Computed values

At the HSE06@PBE level, a two-dimensional structure of Al2TeSe (bilayer, one layer rotated by 180°, Se directly above Te) (remark: doubtful) shows a valence band maximum below the vacuum level of 5.4 eV.
At the r2SCAN level, a two-dimensional structure of indium(II) sulfide (bilayer, one layer rotated by 180°, S directly above In) shows a valence band maximum below the vacuum level of 6.4 eV.
At the rev-vdW-DF2 level, a two-dimensional structure of InGaSeTe (parallel bilayer, Se-on-Te stacking) (remark: doubtful: the differences between the cells may be largely numerical noise or rounding) shows a binding energy per unit area between the two layers of 0.174 J m⁻².
According to PBEsol, InAlGaN2Sb [Cm, No. 8] ((1,1) superlattice) has a ΔH_f of -0.4 eV atom⁻¹.
At the r2SCAN level, VSnSe2S2 [P2/m, No. 10] ((2,2) superlattice) shows a N(E) within ~0.4 eV of E_F of 0.470 states/eV per atom, a spin polarisation of the electronic states near the Fermi level of 59.00 % and a largest local magnetic moment (spin contribution) of 1.316 Bohr magnetons.
At the PBE+D3(BJ) level, V2SSeTe2 [P3m1] shows a calculated bandgap energy of 0.0 eV.
At the HSE06 level, CuPt-ordered GaAlAs2 [R3m] shows a calculated bandgap energy of 1.5 eV.
According to PBEsol, omeiite (OsAs2) (remark: doubtful) has a relative permittivity ε_r (electronic contribution, averaged over directions) of 20.25 and a static refractive index n(0) averaged over directions of 4.500.
At the PBE level, ZrNbCN [P4/nmm, No. 129] ((2,2) superlattice) shows a N(E) within ~0.4 eV of E_F of 0.354 states/eV per atom.
At the PBE0+D3(BJ)-ATM level, a two-dimensional structure of InGaTe2 (parallel bilayer, Te-on-Ga stacking) shows a calculated minimum direct energy gap of 2.207 eV.
According to PW91, CrSiMo2N4 [P-6m2, No. 187] ((1,1) superlattice) has a N(E) within ~0.4 eV of E_F of 0.486 states/eV per atom.
According to PBEsol, InAl2N2Sb [Imm2] has a cell volume per atom of 17 Å^3/atom.
At the LDA level, TiNbCN [P3m1, No. 156] shows a N(E) within ~0.4 eV of E_F of 0.302 states/eV per atom.
According to PBEsol, CaPbCl4 [R-3m, No. 166] ((1,1) superlattice) has a K_0 of 43 GPa.
At the rev-vdW-DF2 level, a sheet of PbBr2 shows a valence band maximum below the vacuum level of 7.2 eV.
According to HSE06, TiSi2C3 [P63mc, No. 186] has a calculated bandgap energy of 1.9 eV.